DFT results

GGA-PBE gives SnGeTeSe [Cm] an energy relative to the composition-weighted average of SnGeTe2 and SnGeSe2 in their Cm forms of 10.31 meV per atom.